First-principles data

Within r2SCAN+D3(BJ), tetragonal CdHg₂Te₃ (No. 119) is found to have a formation energy per atom of -0.29 eV per atom.

La2PtAu (R-3m) was studied in WC, where its formation energy per atom equals -0.84 eV per atom.

rhombohedral In₄As₃Sb (No. 160) was studied in DFT-PBEsol, where its formation energy per atom equals -0.15 eV per atom.

Within MACE-MPA-0 (machine-learned potential), tetragonal Cs₂RuO₂Cl₄ (No. 139) is found to have a formation energy per atom of -1.36 eV per atom.

orthorhombic TaNbAsP (No. 44) was studied in DFT (LDA), where its formation energy per atom equals -0.90 eV per atom.

monoclinic MnRuP₄ (No. 10) was studied in MACE-MPA-0 (machine-learned potential), where its formation energy per atom equals -0.54 eV per atom.

trigonal MgH₂CdO₂Cl₂ (No. 156) was studied in DFT-HSE06, where its formation energy per atom equals -1.52 eV per atom.

TiMoS3Se (Cm) was studied in rVV10, where its formation energy per atom equals -0.96 eV per atom.

Ru2Co (P63/mmc) was studied in DFT-PBEsol, where its formation energy per atom equals 0.26 eV per atom.

Within DFT-r2SCAN, BaAu3Ga2 (P6/mmm) is found to have a formation energy per atom of -0.50 eV per atom.

Ti3VAl2C2 (P3m1) was studied in DFT-PBEsol, where its formation energy per atom equals -0.72 eV per atom.

Within SevenNet-l3i5 (machine-learned potential), Cd2SnSiSb4 (I-4) is found to have a formation energy per atom of 0.00 eV per atom.

Within DFT-PBEsol, defect chalcopyrite ZnAl₂Te₄ is found to have a formation energy per atom of -0.40 eV per atom.

orthorhombic Si₃Ge₂Sn (No. 44) was studied in PET-OMat-S (machine-learned potential), where its formation energy per atom equals 0.09 eV per atom.

Within DFT-PBEsol, monoclinic In₃Se₂S₂ (No. 12) is found to have a formation energy per atom of -0.53 eV per atom.

CsZnSbCl6 (P312) was studied in DFT (LDA) (remark: doubtful: it includes the strain energy of another functional's geometry), where its formation energy per atom equals -1.37 eV per atom.